Relaxed structures from a DFT study of interstitial Na in Al7BN8 (Cm)

They can include metastable forms and reference structures, such as a clean host or a free molecule. Learned potentials proposed many of the starting structures, and made any amorphous part.

A periodic cell (Al42B6N48Na, charge -3), relaxed in HSE06 with forces of up to 0.18 eV/Å left:
97
Lattice="9.7657 0 0.0055 4.8829 -9.1373 0.0027 -0.0177 0 -10.5579" pbc="T T T"
Al 4.971 -6.089 -10.537
Al 9.749 -6.103 -10.522
N 12.847 -6.149 -10.473
N 7.96 -3.054 -10.51
Al 9.839 -3.065 -10.501
Al 4.825 -3.047 -10.545
Al 4.988 -0.027 -10.549
Al 12.274 -7.789 -9.804
N 5.581 -7.642 -9.764
Al 7.425 -7.639 -9.745
Al 2.463 -1.506 -9.658
N 10.399 -7.617 -9.605
N 10.322 -4.607 -9.57
Al 12.208 -4.624 -9.565
N 5.438 -4.549 -9.611
Al 7.32 -4.539 -9.607
N 5.477 -1.553 -9.615
Al 7.365 -1.545 -9.626
N 10.334 -1.501 -9.646
N 13.143 -8.461 -8.321
Al 5.11 -7.825 -8.011
N 7.913 -7.706 -7.89
Al 9.727 -1.49 -7.888
Al 9.816 -7.607 -7.823
Al 4.898 -4.596 -7.826
N 7.812 -4.518 -7.753
Al 9.723 -4.507 -7.802
N 7.827 -1.894 -7.773
Al 4.905 -1.532 -7.833
N 3.012 -1.419 -7.82
N 3.003 -4.592 -7.747
Na 12.651 -6.787 -7.278
N 10.425 -9.135 -6.973
N 5.401 -6.217 -7.036
Al 7.301 -6.178 -6.954
N 5.652 -3.089 -6.981
B 7.284 -3.14 -6.991
N 10.306 -2.962 -7.007
Al 7.365 -0.272 -7.028
N 0.886 -0.076 -7.026
B 2.469 -0.09 -7.035
N 10.501 -5.978 -6.912
Al 2.393 -3.026 -6.802
B 11.857 -5.121 -6.406
N 7.852 -9.107 -5.596
N 7.824 -3.079 -5.381
N 12.9 -9.121 -5.313
Al 9.728 -3.036 -5.259
Al 0.158 -0.002 -5.278
Al 9.704 -9.129 -5.217
Al 4.868 -6.098 -5.23
N 7.917 -6.146 -5.211
Al 9.783 -6.054 -5.176
N 12.744 -6.016 -5.231
Al 5.002 -3.014 -5.21
N 3.179 -2.845 -5.119
Al 2.374 -4.39 -4.408
Al 7.393 -1.494 -4.375
N 10.38 -1.538 -4.352
Al 7.414 -7.731 -4.256
N 5.492 -7.605 -4.349
N 10.365 -7.6 -4.35
Al 12.239 -7.626 -4.35
N 5.481 -4.586 -4.341
Al 7.356 -4.621 -4.319
N 5.544 -1.479 -4.345
N 10.226 -4.512 -4.245
Al 2.556 -1.343 -4.221
Al 9.729 -7.659 -2.579
Al 4.972 -7.625 -2.573
Al 4.881 -4.526 -2.573
Al 4.834 -1.482 -2.597
Al 9.87 -1.538 -2.573
N 7.935 -1.419 -2.562
N 12.804 -7.765 -2.529
N 7.858 -4.643 -2.465
Al 9.766 -4.603 -2.487
N 2.973 -4.475 -2.484
N 7.845 -7.263 -2.391
N 2.951 -1.864 -2.359
Al 2.56 -0.006 -1.884
B 7.349 -0.055 -1.779
N 10.398 -6.138 -1.682
Al 12.24 -6.124 -1.7
N 5.642 -6.04 -1.722
B 7.317 -6.005 -1.688
B 2.429 -3.127 -1.668
N 10.533 -3.091 -1.67
N 5.495 -3.009 -1.708
Al 7.335 -3.005 -1.691
N 0.683 -0.01 -1.747
N 5.72 -0.013 -1.734
N 7.869 -0.102 -0.309
N 7.874 -6.028 -0.085
N 2.948 -3.113 -0.041
N 3.147 -0.028 -0.046
Al 9.77 -0.016 -0.041

A periodic cell (Al42B6N48Na, charge -2, net moment 1 μB), relaxed in DD-RSH-CAM with forces of up to 0.22 eV/Å left:
97
Lattice="9.7657 0 0.0055 4.8829 -9.1373 0.0027 -0.0177 0 -10.5579" pbc="T T T"
Al 4.983 -6.099 -10.537
Al 9.757 -6.1 -10.521
N 12.857 -6.148 -10.482
Al 4.83 -3.053 -10.543
N 7.971 -3.061 -10.518
Al 9.85 -3.057 -10.503
Al 4.986 -0.028 -10.537
Al 12.276 -7.786 -9.802
N 5.587 -7.646 -9.75
Al 7.425 -7.64 -9.709
N 10.399 -7.616 -9.607
N 5.445 -4.555 -9.62
N 10.328 -4.601 -9.58
Al 12.213 -4.617 -9.583
Al 7.326 -4.548 -9.624
N 5.472 -1.558 -9.617
Al 7.359 -1.56 -9.632
Al 2.459 -1.504 -9.623
N 10.335 -1.499 -9.635
N 13.151 -8.453 -8.319
Al 5.114 -7.826 -7.998
N 7.915 -7.71 -7.851
Al 9.729 -1.49 -7.879
Al 9.82 -7.604 -7.826
N 3.004 -4.586 -7.765
Al 4.9 -4.595 -7.836
N 7.816 -4.513 -7.77
Al 9.726 -4.501 -7.812
N 7.826 -1.886 -7.778
Al 4.908 -1.535 -7.835
N 3.014 -1.408 -7.782
Na 12.661 -6.772 -7.294
N 10.429 -9.134 -6.983
N 5.402 -6.21 -7.034
Al 7.298 -6.156 -6.964
N 5.651 -3.088 -6.985
B 7.281 -3.131 -7.004
N 10.305 -2.962 -7.003
Al 7.37 -0.266 -7.039
N 0.89 -0.073 -7
B 2.465 -0.089 -6.99
N 10.495 -5.978 -6.917
Al 2.389 -3.042 -6.812
B 11.844 -5.13 -6.422
N 7.863 -9.11 -5.5
N 7.817 -3.073 -5.38
N 12.886 -9.126 -5.312
Al 9.716 -3.038 -5.263
Al 0.135 -0.002 -5.27
Al 9.736 -9.127 -5.245
Al 4.857 -6.093 -5.237
N 7.916 -6.122 -5.223
Al 9.783 -6.049 -5.182
N 12.737 -6.026 -5.237
Al 5.001 -3.019 -5.217
N 3.176 -2.874 -5.133
Al 12.231 -7.628 -4.356
Al 2.373 -4.409 -4.42
Al 7.378 -1.494 -4.379
Al 7.376 -7.658 -4.301
N 5.479 -7.603 -4.348
N 10.35 -7.605 -4.348
N 5.479 -4.586 -4.343
Al 7.351 -4.609 -4.326
N 10.229 -4.511 -4.251
N 5.523 -1.475 -4.343
N 10.369 -1.538 -4.346
Al 2.516 -1.418 -4.262
Al 4.949 -7.634 -2.574
Al 9.783 -7.624 -2.566
Al 4.894 -4.541 -2.575
Al 4.889 -1.519 -2.582
Al 9.843 -1.529 -2.571
N 7.916 -1.426 -2.563
N 12.788 -7.759 -2.533
N 7.869 -4.68 -2.471
Al 9.78 -4.588 -2.494
N 2.983 -4.442 -2.487
N 7.876 -7.358 -2.435
N 2.986 -1.772 -2.402
B 7.339 -0.057 -1.771
Al 2.518 -0.006 -1.776
N 5.658 -6.068 -1.73
N 10.41 -6.116 -1.68
Al 12.249 -6.101 -1.698
B 7.325 -6.048 -1.701
B 2.437 -3.088 -1.681
N 10.547 -3.064 -1.681
N 5.508 -3.032 -1.704
Al 7.345 -3.034 -1.69
N 0.663 -0.011 -1.732
N 5.693 -0.013 -1.738
N 7.855 -0.102 -0.304
N 7.881 -6.057 -0.101
N 2.953 -3.087 -0.058
N 3.144 -0.028 -0.004
Al 9.754 -0.015 -0.017

A periodic cell (Al42B6N48Na, charge -3), relaxed in DD-RSH-CAM with forces of up to 0.27 eV/Å left:
97
Lattice="9.7657 0 0.0055 4.8829 -9.1373 0.0027 -0.0177 0 -10.5579" pbc="T T T"
N 12.848 -6.151 -10.473
Al 4.972 -6.092 -10.537
Al 9.751 -6.104 -10.523
N 7.96 -3.056 -10.511
Al 9.839 -3.066 -10.502
Al 4.826 -3.05 -10.546
Al 4.985 -0.027 -10.549
Al 12.276 -7.79 -9.8
N 5.58 -7.644 -9.761
Al 7.422 -7.639 -9.744
Al 2.462 -1.505 -9.658
N 10.399 -7.619 -9.608
N 5.439 -4.551 -9.612
N 10.323 -4.606 -9.571
Al 12.208 -4.623 -9.567
Al 7.321 -4.541 -9.61
N 5.474 -1.553 -9.616
Al 7.36 -1.552 -9.629
N 10.333 -1.503 -9.646
N 13.14 -8.447 -8.313
Al 5.107 -7.826 -8.01
N 7.914 -7.699 -7.891
Al 9.733 -1.495 -7.886
Al 9.815 -7.61 -7.827
Al 4.901 -4.595 -7.827
N 7.814 -4.512 -7.757
Al 9.724 -4.506 -7.804
N 7.829 -1.885 -7.775
Al 4.904 -1.531 -7.835
N 3.012 -1.417 -7.82
N 3.005 -4.588 -7.749
Na 12.653 -6.778 -7.276
N 10.426 -9.135 -6.975
N 5.404 -6.214 -7.035
Al 7.303 -6.172 -6.956
N 5.651 -3.087 -6.982
B 7.285 -3.132 -6.994
N 10.308 -2.964 -7.005
Al 7.367 -0.267 -7.032
N 0.882 -0.076 -7.026
B 2.466 -0.092 -7.03
N 10.495 -5.976 -6.91
Al 2.394 -3.027 -6.802
B 11.857 -5.123 -6.409
N 7.852 -9.109 -5.594
N 7.825 -3.078 -5.38
N 12.897 -9.124 -5.312
Al 9.727 -3.037 -5.258
Al 0.156 -0.003 -5.275
Al 9.705 -9.129 -5.219
Al 4.869 -6.099 -5.23
N 7.917 -6.145 -5.212
Al 9.782 -6.054 -5.175
N 12.745 -6.017 -5.231
Al 5.001 -3.014 -5.211
N 3.177 -2.848 -5.12
N 10.365 -7.6 -4.35
Al 2.377 -4.393 -4.408
Al 7.389 -1.494 -4.374
N 10.378 -1.539 -4.351
Al 7.411 -7.729 -4.26
N 5.49 -7.606 -4.349
Al 12.239 -7.627 -4.35
N 5.48 -4.585 -4.341
Al 7.353 -4.621 -4.322
N 5.542 -1.481 -4.345
N 10.229 -4.513 -4.247
Al 2.555 -1.348 -4.223
Al 9.732 -7.656 -2.578
Al 4.971 -7.628 -2.574
Al 4.884 -4.529 -2.571
Al 4.838 -1.486 -2.596
Al 9.868 -1.536 -2.574
N 7.932 -1.42 -2.56
N 12.803 -7.763 -2.529
N 7.861 -4.643 -2.468
Al 9.769 -4.601 -2.491
N 2.976 -4.476 -2.482
N 7.847 -7.266 -2.393
N 2.953 -1.862 -2.359
Al 2.557 -0.008 -1.882
B 7.349 -0.056 -1.77
N 10.399 -6.135 -1.682
Al 12.239 -6.123 -1.698
N 5.641 -6.043 -1.72
B 7.32 -6.009 -1.691
B 2.431 -3.124 -1.67
N 10.532 -3.089 -1.671
N 5.497 -3.013 -1.707
Al 7.336 -3.009 -1.691
N 0.681 -0.011 -1.745
N 5.717 -0.014 -1.732
N 7.87 -0.101 -0.301
N 7.876 -6.03 -0.083
N 2.951 -3.112 -0.038
N 3.145 -0.027 -0.044
Al 9.771 -0.017 -0.039
